{"compound": "In37ZnCdRh5", "space_group": "P4", "method": "r2SCAN", "ΔHf [eV atom⁻¹]": -0.16}